First-principles data

Compound; Space group; Method; Result
RhCuSe₂; No. 11; DFT-r2SCAN; "average Bader volume of Cu 19.9 Å3; average Bader volume of Rh 15.6 Å3; average Bader volume of Se 23.8 Å3"
RuAg₃Br₇; No. 8; DFT-HSE06; calculated bandgap energy 0.80 eV
AgCuSr; No. 187; DFT-r2SCAN; "electric field gradient (EFG) Vzz at strontium nuclei -1.89 ×10²¹ V/m²; Sr-site field-gradient asymmetry parameter 0.00; size of the Sr NMR quadrupolar coupling CQ 13.9 MHz; highest pure quadrupole resonance frequency of strontium 2.32 MHz; electric field gradient (EFG) Vzz at copper nuclei 4.19 ×10²¹ V/m²; Cu-site field-gradient asymmetry parameter 0.00"
Tl4Si5O12; C2/c; DFT-r2SCAN; conduction-band effective mass 1.10 m_0
La3Mg2Sb6; C2/m; r²SCAN+rVV10; "average Bader volume of La 23.9 Å3; average Bader volume of Mg 7.9 Å3; average Bader volume of Sb 40.0 Å3"
Pb2(SeO4)F2; C2/c; DFT-r2SCAN; "average Bader volume of Pb 20.5 Å3; average Bader volume of Se 8.2 Å3; average Bader volume of O 15.0 Å3; average Bader volume of F 13.7 Å3"
Ag3Co(NH3)2(CN)6; C2/c; r²SCAN+rVV10; valence-band separation Ev1 − Ev2 0.00 eV
LaRuPF; P4/nmm; DFT-r2SCAN; "small-sphere absorption in water over the 400–700 nm range 16 μm²/μm³; small-sphere absorption in water over the 700–1350 nm range 3.8 μm²/μm³"